First-principles data

crystal; symmetry; system; method; calculated min. direct gap [eV]
tetragonal InGa2AlP4; I-4, #82; -; HSE; 2.379
rock-salt calcium monotelluride; Fm-3m, #225; +3% biaxial strain in the (110) plane; rSCAN; 2.807
monoclinic Mg3Te2S; Cc, #9; +1.5% biaxial strain in the (001) plane; M05-2X; 5.017
Tl3Ga3S3Te2Se; P31m; -; Hartree-Fock; 5.178